Simulation summary

monoclinic HfLi$_{2}$O$_{3}$ (space group C2/c, #15)
functional: PBEsol
density: 6.802 g/cm³
mean distance to the nearest neighbour: 2.059 Å
lattice constant a: 5.324 Å
lattice constant b: 8.936 Å
lattice constant c: 5.322 Å
β of the conventional cell: 112.0 °
lab value: HfLi2O3 (Cc): density 6.54 g/cm³ (directly measured, not X-ray density)

ordered Ba0.5Ca0.5CuO2 (space group Amm2)
functional: PBEsol
remark: doubtful: it includes the strain energy of another functional's geometry
formation energy: -1.66 eV per atom

rhombohedral AlGaAsSb (space group R3m, #160)
functional: MACE-MPA-0 (machine-learned potential)
volume: 26.8 Å³ per atom

hexagonal CrTi$_{6}$C$_{4}$Al (space group P-6m2, #187), +1% biaxial strain in the (0001) plane, other dimensions held
functional: PBE
density of states within about 0.4 eV of the Fermi level: 0.449 states/eV per atom
spin polarisation near the Fermi level: 5.35 %
largest spin moment on one atom: 2.635 μB
energy relative to the unstrained cell: 2.992 meV/atom
mean in-plane stress, positive in tension: 3.990 GPa